Computed values

compound & system & theory & mean length of its Cl-Hf bonds to the surface before the kick [Å] & Bader charge on the kicked Cl atom before the kick [e] & average QTAIM charge of the Hf atoms directly bonded to it before the impulse [e] \\
\hline
rearranged form of bare monoclinic HfO2(001), then modified (added HCl: 0.9 per nm²) & recoil ejection of Cl from the surface, kick along the outward normal to the Cl atom, which has 2 Cl-Hf bonds to the surface and lies 0.86 Å below the highest atom, 1.06 nm² cell at 0 K & r2SCAN & 2.65 & -0.71 & 2.59 \\